DFT results

We ran optB88-vdW//rev-vdW-DF2 on (CH3)3CNH2 adsorbed on Mo(110) precovered with 1.1 PhMe per nm² (1.75 nm² cell) (remark: the same calculation in rev-vdW-DF2 missed its lab check on clean surfaces; the clean surface's cell may differ in width) and found that its adsorption energy difference from the bare surface (positive if weaker) is 0.10 eV.